First-principles data

formula  symmetry  case  method  result
As1 B3 Sb2  I-4m2  -  MACE-MPA-0 (machine-learned potential)  wavenumber of the lowest-lying optical phonon at the Brillouin zone centre (negative if imaginary) 102.0 cm⁻¹
Ge1 O4 Ti1  F-43m  -  PBEsol  wavenumber of the lowest-lying optical phonon at the Brillouin zone centre (negative if imaginary) -55.28 cm⁻¹; mean electronic dielectric constant ε_∞ 2.643; orientationally averaged refractive index in the long-wavelength limit 1.626; linear birefringence (e-ray index minus o-ray index) 0.000
VS2  -  sheet, +3% uniaxial strain in its plane, at right angles to a shortest lattice vector  SevenNet-0 (machine-learned potential)  wavenumber of the lowest-lying optical phonon at the Brillouin zone centre (negative if imaginary) 72.25 cm⁻¹
Ga2 O5 Zn2  P63/mmc  -  SevenNet-l3i5 (machine-learned potential)  wavenumber of the lowest-lying optical phonon at the Brillouin zone centre (negative if imaginary) 34.34 cm⁻¹
FeNi2B3  C2/m  -  MACE-MPA-0 (machine-learned potential)  wavenumber of the lowest-lying optical phonon at the Brillouin zone centre (negative if imaginary) 131.2 cm⁻¹
O6 Sb2 Sc1 Ti1  Pmm2  -  PET-OMat-S (machine-learned potential)  wavenumber of the lowest-lying optical phonon at the Brillouin zone centre (negative if imaginary) -118.0 cm⁻¹
sulvanite Cu3NbS4  P-43m  +2% uniaxial strain along [001], other dimensions held  MACE-MPA-0 (machine-learned potential)  wavenumber of the lowest-lying optical phonon at the Brillouin zone centre (negative if imaginary) 75.37 cm⁻¹
ordered In0.6Al0.4P0.4As0.6  R3m  -  MACE-MPA-0 (machine-learned potential)  wavenumber of the lowest-lying optical phonon at the Brillouin zone centre (negative if imaginary) 34.85 cm⁻¹